r2SCAN run on GaIn2Mg5 in I4/mmm, tetragonal finished: interband ε2 (0.5 eV) = 135, interband ε2 (0.75 eV) = 80, interband ε2 (1 eV) = 38, interband ε2 (1.25 eV) = 48, interband ε2 (1.5 eV) = 45, interband ε2 (2 eV) = 21
r2SCAN run on MgZr6In in P4/mmm finished: interband ε2 (3 eV) = 17, interband ε2 (5 eV) = 5.6